First-principles data

compound; system; method; remark; H binding energy (positive if bound) relative to interstitial H 5.3 Å into GaN, Fermi level at the GaN VBM [eV]; binding energy (bound if positive) versus interstitial H at a depth of 5.3 Å in GaN, Fermi energy at mid-gap of GaN [eV]
•N≡Ga3 dangling bond with an added H, near the interface of Si₃N₄ on GaN(1-100); within GaN, 0.8 Å from interface no. 1; r2SCAN meta-GGA; "one site in one model; the carrier is trapped on other atoms nearby; a lower structure may be missing; not checked against measurements"; 2.18; 3.37